Calculated properties

Sc-doped wurtzite AlN with Sc on 33.3% of cation sites, cell and ions relaxed to zero stress, single Al32Sc16N48 SQS cell / DFT (LDA) / longitudinal wave velocity along the c axis at constant electric displacement: 8.54 km s⁻¹